Simulation summary

- BaScO3 [Pm-3m], substitutional hafnium on the scandium site, 1 in 8: r2SCAN meta-GGA N(E) within ~0.4 eV of E_F 0.938 states/eV per atom
- Ti2Ni2GeSi [Pmc21], (010) surface plane, 21.1 Å film: r2SCAN meta-GGA E_vac − E_F 3.91 eV
- Sb2SSeI2 [Pm]: TASK electron effective mass 0.31 m_e
- W2Ru3Ir3 [P-6m2], neutral iridium vacancy defect, 24-atom cell, from the pure elements: r2SCAN meta-GGA ΔE_f 3.66 eV
- BaFe2H6 [P6/mmm]: r2SCAN meta-GGA magnetization M 0.57 μ_B/atom
- titanium trialuminide [I4/mmm], substitutional lanthanum on the titanium site (site 2 of 2), 12.5% La: r2SCAN meta-GGA a-axis lattice constant 3.916 Å, c 34.15 Å, mean dopant–neighbour distance over the 12 closest atoms 2.966 Å, volume change per atom 4.946 %
- BeZnS2, (11-20) film, about 7 Å thick ({110} on the underlying cubic axes): DFT-LDA EA 3.27 eV
- CaTi2O4 [Cmcm], Te substituting for Ti, 1 in 12: r2SCAN meta-GGA substitutional energy 6.72 eV
- Ti4RuNi3Si4 [Pm], substitutional bismuth on the silicon site (site 4 of 4), 1 in 8: r2SCAN+rVV10 substitutional energy 2.48 eV
- Nb4VMn5 [P4/mmm], (110) surface plane, 4.2 Å film: DFT (PBEsol) (remark: doubtful) N(E) within ~0.2 eV of E_F 1.241 states/eV per atom, spin polarization near the Fermi level -30.22 %, largest local magnetic moment (spin contribution) 1.558 Bohr magnetons
- Mg6RhAg [I4/mmm], neutral Rh-on-Mg antisite (13-fold site), 72-atom cell, from the pure elements: DFT (PBEsol) (remark: doubtful) ΔE_f 0.19 eV
- Pb4Zr3TiO12 [Cm], S substituting for O (site 2 of 7), 4.17% S: r2SCAN+rVV10 (remark: doubtful) theoretical max. energy gap near E_F 2.463 eV, theoretical HOMO-LUMO gap 2.463 eV